DFT results

crystal  system  functional  remark  Eb(F) referenced to F interstitial 6.3 Å inside a-InGaZnO4, bound > 0, EF = EV of a-InGaZnO4 [eV]  binding energy (positive if bound) relative to interstitial F 6.3 Å into the amorphous InGaZnO4, Fermi level at mid-gap of amorphous InGaZnO4 [eV]
substitutional tungsten (W_Ga) with additional fluorine near the a-Al2O3/a-InGaZnO4 heterointerface  0.5 angstroms inside the InGaZnO4 (amorphous) from interface 1  HSE  one site in one model; includes a wider rearrangement of the stack; not checked against measurements  0.49  0.49